* WMoSi4 [Cmmm], (100) surface, 9.0 Å film: WC (remark: doubtful: it includes the strain energy of another functional's geometry) surface energy 2.43 J/m2
* Pb₄SnSeTe₄(112̄0) surface [R3m, no. 160], 6.9 Å thick: SCAN (remark: doubtful: it includes the strain energy of another functional's geometry) surface energy 0.38 J/m2
* Sn3SiGe2C6 [Cm], (010) surface, 15.3 Å film: MACE-MPA-0+D3(BJ) (machine-learned potential) surface energy 1.48 J/m2
* rock-salt HfN(0 0 1) surface [Fm3̄m, no. 225], 8.9 Å thick: WC (remark: doubtful: it includes the strain energy of another functional's geometry) surface energy 1.81 J/m2